Task: estimate the r2SCAN+SOC result for δ-Ni2Si (remark: not checked against measurements).
Answer: ballistic conductance per area (across the (001) plane) 0.593 ×10¹⁵ S/m², ballistic conductance per area (across the (100) plane) 0.670 ×10¹⁵ S/m², ballistic conductance per area (across the (010) plane) 0.637 ×10¹⁵ S/m², ballistic conductance per area (across the (110) plane) 0.667 ×10¹⁵ S/m², ballistic conductance per area (across the (101) plane) 0.667 ×10¹⁵ S/m² and ballistic conductance per area (across the (011) plane) 0.631 ×10¹⁵ S/m²

Q: What does ωB97X-D3(BJ) give for gaseous MgCp(NHMe)⁺ (doublet, cation of: (cyclopentadienyl)(methylamido)magnesium)?
A: The Hirshfeld charge on the Mg atom is 0.68 e, the Hirshfeld charge on the cyclopentadienyl ligand is -0.05 e, the Hirshfeld charge on the methylamido ligand is 0.37 e, the Hirshfeld spin population on the Mg atom is 0.03, the Hirshfeld spin population on the cyclopentadienyl ligand is 0.01 and the Hirshfeld spin population on the methylamido ligand is 0.96.

Task: estimate the DFT (LDA) result for lithium- and zirconium-codoped wurtzite GaN, with 4.17% and 8.33% of cation sites occupied, respectively (stress-free, Ga42Zr4Li2N48 SQS supercell, one configuration) (remark: not checked against measurements).
Answer: longitudinal sound speed along c at open circuit 7.52 km/s

Task: estimate the RPBE result for interstitial H at the Σ5 (310)[001] symmetric tilt grain boundary in L12 Al3Sc (one solute atom per 1.06 nm²) (remark: not checked against measurements).
Answer: Rice-Wang change in the work of separation per solute atom (negative if embrittling) (solute left where the cleavage finds it) -0.23 eV